Crystal & Symmetry & Functional & ΔH$_{f}$ [eV per atom] \\
\hline
Th$_{3}$As$_{5}$S & #12 & r2SCAN meta-GGA & -1.44 \\